| compound | space group | system | theory | remark | net spin moment of the cell [μB] | largest spin moment on one atom [μB] |
|---|---|---|---|---|---|---|
| monoclinic FeAsO4 | C2 | point defect Sn_Fe, 1 in 4 | SCAN+rVV10 | doubtful: the moment doesn't fit the electron count, so bands are partly filled on this k-mesh | 4.68 | 3.951 |